## Sr4MgAg (space group P4/mmm)
r2SCAN results
ρ0λ along c: 22.01 10⁻¹⁶ Ω m²

## Au₃CuHf₂ (space group P4mm, no. 99)
r2SCAN results
ρ0λ along c: 42.82 10⁻¹⁶ Ω m²

## MgSrZn₄ (space group P6/mmm, no. 191)
PBEsol results
ρ0λ along c: 36.96 10⁻¹⁶ Ω m²

## CuY₄Zr (space group P4/mmm, no. 123)
r2SCAN results
ρ0λ along c: 60.65 10⁻¹⁶ Ω m²